## tetragonal Pb₂Sn₂TeS₃ in P4/mmm, No. 123
HSE12s results
remark: doubtful: it includes the strain energy of another functional's geometry
alloy formation enthalpy from the P4/mmm parent compounds PbSnS₂ and PbSnTe₂: 75.05 meV/atom